First-principles data

Q: What does r2SCAN+rVV10 give for wurtzite GaN with Lu on 33.3% of the cation sites ((0001) film at -3% biaxial strain, one quasi-random Ga32Lu16N48 cell, single domain) (remark: not checked against measurements)?
A: The stiffness coefficient C11 is 279 GPa, the stiffness coefficient C12 is 151 GPa, the stiffness coefficient C13 is 130 GPa, the stiffness coefficient C33 is 285 GPa and the stiffness coefficient C44 is 51 GPa.

Task: estimate the scalar-relativistic Hartree-Fock result for a pair of neutral Si and Rh atoms in vacuum (lowest electronic state found, relative to the separate atoms) (remark: not checked against measurements).
Answer: pair potential V(r) at r = 0.5 Å 1181.6 eV, pair potential V(r) at r = 0.6 Å 676.1 eV, pair potential V(r) at r = 0.7 Å 410.6 eV, pair potential V(r) at r = 0.8 Å 257.4 eV, pair potential V(r) at r = 0.9 Å 161.8 eV and pair potential V(r) at r = 1 Å 100.9 eV

Task: estimate the transition-state theory on rev-vdW-DF2//r2SCAN+rVV10 result for aniline adsorbed on clean a-HfO2 surface (1.19 nm² cell) (remark: this method missed its lab check on desorption; one patch of a glass that a learned potential made).
Answer: Arrhenius Ea for molecular desorption at 250 °C 1.72 eV, base-10 logarithm of the rate constant for desorption of the intact molecule in s⁻¹ at 150 °C -2.4, base-10 logarithm of the rate constant for desorption of the intact molecule in s⁻¹ at 250 °C 1.6, base-10 logarithm of the rate constant for desorption of the intact molecule in s⁻¹ at 350 °C 4.2 and base-10 logarithm of the rate constant for desorption of the intact molecule in s⁻¹ at 450 °C 6.1

Q: What does HSE06 on r2SCAN geometries give for a Ga atom (neighbours O at 1.83, 1.85, 1.88 and 1.88 Å; nearest metal Ga at 2.87 Å; 2.8 Å from the defect) at interstitial H (charge +1; as a hydroxyl; nearest metals Ga at 2.4 Å, In at 2.7 Å, Ga at 2.8 Å, Ga at 3.0 Å and In at 3.2 Å) in amorphous In-Ga oxide (In:Ga = 2:1) (remark: such values missed their lab check; a learned potential made the glass)?
A: The gallium-71 quadrupolar coupling C_Q is -15.2 MHz and the quadrupolar asymmetry is 0.42.

Q: What does TASK on r2SCAN geometries give for hexagonal GaN (P63mc) with Si substituting for 2.78% of the Ga atoms (1.2×10²¹ cm⁻³) (periodic array of neutral dopants, at the undoped r2SCAN lattice, no spin-orbit coupling) (remark: not checked against measurements)?
A: The rigid-band EF − E_CBM of the pure host at equal electron concentration is 1.325 eV and the g(EF) of the undoped host in the rigid-band model at equal electron concentration is 2e+21 per eV per cm³.

Q: What does rev-vdW-DF2//r2SCAN+rVV10 give for the reaction Ta(NtBu)(NMe2)3 → Ta(NMe2)3* + NtBu* (Ta(NtBu)(NMe2)3 = (tert-butylimido)tris(dimethylamido)tantalum) on bare Mo(110) surface (1.12 nm² cell) (remark: not checked against measurements)?
A: The reaction energy before product desorption, relative to the separated reactants, with the surface annealed is -4.35 eV.

Task: estimate the r2SCAN meta-GGA result for an O atom (bonded to 2 In and 1 Ga; 3.12 Å from the defect) at interstitial H (charge +1; as a hydroxyl; nearest metals In at 2.8 Å, Ga at 2.9 Å, In at 2.9 Å, In at 3.1 Å and In at 3.1 Å) in a-InGaO (In:Ga = 3:1) (remark: not checked against measurements; a learned potential made the glass; includes a lasting rearrangement of the glass; without the cell's charged background, about 0.2 eV higher per unit of positive charge; with the core hole its sign may differ).
Answer: ΔEB(O 1s, initial state) with respect to the pristine-film O average 0.08 eV and initial-state O 1s core-level binding energy shift relative to the same atom in the defect-free structure -0.13 eV

Q: What does r2SCAN+rVV10 give for P substituting for Al at the coincidence interface of Al-terminated θ-CuAl2(001) with two sheets of graphene (most stable site, one solute atom per 1.08 nm², matched at 3:20 surface cells, rotated by 15°, graphene strained by 3.5% and -0.4%) (remark: an idealized interface, with no sites tried inside the graphene)?
A: The distance from the P solute to the nearest Cu atom is 2.36 Å, the distance from the P solute to the nearest Al atom is 2.43 Å, the QTAIM charge of the P solute is -1.63 e and the V_Voronoi of the P solute is 19.2 Å³.